DFT results

At the PBE level, the (11-21) face of BaAg5 (No. 191) shows a surface energy of 0.6 J/m².
At the r2SCAN level, NaInF4 (No. 141) shows a density of 4.95 g/cm³, an energy above competing phases of 6 meV/atom and a cohesive energy of 4.03 eV/atom.
According to r2SCAN+rVV10, Sn2SiO4 (No. 15) has a density of 4.25 g/cm³ and a cohesive energy of 5.38 eV/atom.
At the r2SCAN level, RbAlMo2O8 (P-3) shows a net magnetic moment of 0.0 μB per atom.
At the r2SCAN level, BaYPd2 (No. 59) shows a volume of 27 Å³ per atom.
According to PET-MAD, the (001) face of LaZrGe (No. 139) has a transition-state energy for splitting NH3 by a learned potential, which relaxed the structures of 0.07 eV, an adsorption energy of whole NH3 by a learned potential, which relaxed the structures of -0.64 eV and an energy of NH3's fragments side by side by a learned potential, which relaxed the structures of -1.33 eV.
According to r2SCAN, Ge with 10% Si, doped with 10^20.07 cm⁻³ Ga, grown at 800 °C (remark: an upper limit) has a log10 of the compensating charge per cm³ of 12.
According to HSE06, ordered Hf0.5Zr0.5O (No. 8) has a calculated band gap of 0.0 eV.